| Compound | Symmetry | Functional | Remark | Mixing energy relative to Hf3Se5Te and Hf3S5Te in the R3 structure [meV atom⁻¹] |
|---|---|---|---|---|
| Hf3Se3S2Te | P1, No. 1 | r2SCAN+rVV10 | doubtful: it includes the strain energy of another functional's geometry | 0.184 |